Simulation summary

optB86b-vdW run on Ti3Pb (Cmcm) finished: DOS within ~0.2 eV of EF = 1.050 states/eV per atom
DFT-PBEsol run on Nb4Mo3Pt (Pmmm), +1.5% biaxial strain in the (001) plane finished: DOS within ~0.2 eV of EF = 0.724 states/eV per atom, strain energy = 7.308 meV/atom, avg. in-plane stress (+ = tension) = 4.712 GPa
LDA (VWN) run on HfZrSnTe6 (P3m1) finished: DOS within ~0.2 eV of EF = 0.320 states/eV per atom
vdW-DF2 run on Pt4AuCu (P4/mmm) finished: DOS within ~0.2 eV of EF = 1.205 states/eV per atom
vdW-DF-C09 run on MoTaSe4 (P-6m2) finished: DOS within ~0.2 eV of EF = 0.450 states/eV per atom
r²SCAN+D3(BJ)-ATM run on Sc2AsTe (P6_3/mmc), -3% biaxial strain in the (0001) plane finished: DOS within ~0.2 eV of EF = 0.498 states/eV per atom, strain energy = 18.99 meV/atom, avg. in-plane stress (+ = tension) = -4.700 GPa
TM run on Co2Fe7 (P-31m) finished: DOS within ~0.2 eV of EF = 1.597 states/eV per atom
OFR2 run on Ru3PtAl4 (Pmmm) finished: DOS within ~0.2 eV of EF = 0.532 states/eV per atom
TPSS run on Ti3CN2 (Cm) finished: DOS within ~0.2 eV of EF = 0.827 states/eV per atom
hybrid DFT (HSE06) run on Ta3Mn2Fe (P4/mmm) (remark: doubtful: the cell isn't fully relaxed) finished: DOS within ~0.2 eV of EF = 0.328 states/eV per atom, spin polarization near the Fermi level = 48.51 %, maximum spin magnetic moment on a single atom = 2.066 Bohr magnetons
r²SCAN-L run on MoN (R3m) finished: DOS within ~0.2 eV of EF = 0.408 states/eV per atom, Fermi-surface average of vF = 6.096 10⁵ m/s
MS1 run on Nb2Ta (C2/m), +0.5% uniaxial strain along [100] finished: DOS within ~0.2 eV of EF = 1.413 states/eV per atom, Fermi-surface average of vF = 4.768 10⁵ m/s, strain energy = 0.168 meV/atom, uniaxial stress σ (positive in tension) = 0.599 GPa
DFT-PBEsol run on PdIn (P6_3/mmc) finished: DOS within ~0.2 eV of EF = 0.366 states/eV per atom, Fermi-surface average of vF = 8.664 10⁵ m/s, unscreened plasma energy averaged over polarisation directions = 7.071 eV, in-plane Drude plasma frequency = 7.845 eV, free-carrier plasma energy in the c direction = 5.186 eV, (ρλ)_avg over directions = 10.60 10⁻¹⁶ Ω m²
DFT (r2SCAN) run on Hf2WTiSi4 (Pmm2) finished: DOS within ~0.2 eV of EF = 0.525 states/eV per atom
DFT (LDA) run on V2S3Te (P3m1) finished: DOS within ~0.2 eV of EF = 0.901 states/eV per atom, maximum spin magnetic moment on a single atom = 0.000 Bohr magnetons
PBEsol+U+SOC run on rutile niobium(IV) oxide finished: DOS within ~0.2 eV of EF = 0.495 states/eV per atom